Formula & Symmetry & Functional & Magnetic moment [Bohr magnetons per atom] \\
\hline
NpS2 & P4/nmm & r²SCAN & 1.3 \\